{"compound": "CoFeN2 (cobalt iron nitride)", "space_group": "P-4m2", "method": "DFT-r2SCAN", "formation energy [eV per atom]": 0.02}
{"compound": "Mg3Si4O10F2", "space_group": "Cc", "method": "r2SCAN+rVV10", "formation energy [eV per atom]": -3.23}
{"compound": "MgZn2O3 (magnesium zinc oxide)", "space_group": "Cmc21", "method": "DFT-r2SCAN", "formation energy [eV per atom]": -2.06}
{"compound": "KAu (potassium auride)", "space_group": "Pm-3m", "method": "r2SCAN+rVV10", "formation energy [eV per atom]": -0.24}
{"compound": "Nb6Ni16Si7 (niobium nickel silicide)", "space_group": "Fm-3m", "method": "DFT-r2SCAN", "formation energy [eV per atom]": -0.62}
{"compound": "Pd8BiS (palladium bismuth sulfide)", "space_group": "I4/mmm", "method": "r2SCAN+rVV10", "formation energy [eV per atom]": -0.16}
{"compound": "NiPd3Si4", "space_group": "P21/m", "method": "DFT-r2SCAN", "formation energy [eV per atom]": -0.49}
{"compound": "Pt-In-Pb compound PtInPb", "space_group": "F-43m", "method": "DFT-r2SCAN", "formation energy [eV per atom]": -0.41}
{"compound": "Ga2Ge2AsTe", "space_group": "P-3m1", "method": "DFT-r2SCAN", "formation energy [eV per atom]": -0.26}
{"compound": "KSiTe2", "space_group": "P-421c", "method": "r2SCAN+rVV10", "formation energy [eV per atom]": -0.57}
{"compound": "AlTi15O32 (aluminum titanium oxide)", "space_group": "Cmmm", "method": "r2SCAN+U", "formation energy [eV per atom]": -3.24}
{"compound": "Au-In-Al-Sn compound Au2InAl2Sn", "space_group": "P-4m2", "method": "BEEF-vdW", "formation energy [eV per atom]": -0.20}
{"compound": "MgBe3S4", "space_group": "P63mc", "method": "DFT-HSE06", "formation energy [eV per atom]": -1.23}
{"compound": "Na-Hf-Ta-Bi compound NaHfTa6Bi", "space_group": "P4/nmm", "method": "DFT-r2SCAN", "formation energy [eV per atom]": -0.04}
{"compound": "TlUO3 (thallium uranium oxide)", "space_group": "Pm-3m", "method": "DFT-r2SCAN", "formation energy [eV per atom]": -2.77}
{"compound": "TmAgS2 (thulium silver sulfide)", "space_group": "I41md", "method": "DFT-r2SCAN", "formation energy [eV per atom]": -1.55}
{"compound": "Co2Pt3Ge3 (cobalt platinum germanide)", "space_group": "Pbam", "system": "spin polarisation off", "method": "DFT-r2SCAN", "formation energy [eV per atom]": -0.09}
{"compound": "BaScHf2N4 (barium scandium hafnium nitride)", "space_group": "R-3m", "method": "DFT-r2SCAN", "formation energy [eV per atom]": -1.79}
{"compound": "TbZnAsO", "space_group": "P4/nmm", "method": "DFT-r2SCAN", "formation energy [eV per atom]": -2.06}
{"compound": "ScHfN2 (scandium hafnium nitride)", "space_group": "P4/nmm", "method": "DFT-r2SCAN", "formation energy [eV per atom]": -2.09}
{"compound": "W18MoNS34", "space_group": "P3m1", "method": "r2SCAN+rVV10", "formation energy [eV per atom]": -0.80}
{"compound": "Y12O12(CN2)4TeSe", "space_group": "P2/m", "method": "r2SCANh", "formation energy [eV per atom]": -2.64}
{"compound": "Na6SrTh6F30 (sodium strontium thorium fluoride)", "space_group": "R-3", "method": "r2SCAN+rVV10", "formation energy [eV per atom]": -4.02}
{"compound": "HfRe3N6 (hafnium rhenium nitride)", "space_group": "P63/mcm", "method": "DFT-PBEsol", "formation energy [eV per atom]": -0.55}
{"compound": "Be3Al2P4", "space_group": "I-42m", "method": "DFT-r2SCAN", "formation energy [eV per atom]": -0.45}
{"compound": "α-PbO2-type tin(IV) oxide", "space_group": "Pbcn", "method": "DFT-HSE06", "formation energy [eV per atom]": -1.67, "experiment": "SnO2 (tetragonal, P42/mnm): formation enthalpy -580.7 kJ/mol (298 K)"}
{"compound": "Lu2(CN2)3 (lutetium carbodiimide)", "space_group": "R-3c", "method": "DFT-r2SCAN", "formation energy [eV per atom]": -0.92}
{"compound": "As2O5 (arsenic anhydride)", "space_group": "C2/c", "method": "DFT-r2SCAN", "formation energy [eV per atom]": -1.13, "experiment": "As2O5 (P212121): formation enthalpy -217.9 kcal/mol (291 K)"}
{"compound": "CuCdGeO4", "space_group": "P4122", "method": "DFT-HSE06", "formation energy [eV per atom]": -1.24}
{"compound": "Cu3Sn2Si3P6", "space_group": "I-43m", "method": "r2SCAN+rVV10", "formation energy [eV per atom]": -0.15}
{"compound": "Mg2CdSe3 (magnesium cadmium selenide)", "space_group": "Cc", "method": "r2SCAN+rVV10", "formation energy [eV per atom]": -1.21}
{"compound": "K2Sn2S5 (potassium tin sulfide)", "space_group": "C2/c", "method": "DFT-r2SCAN", "formation energy [eV per atom]": -0.92}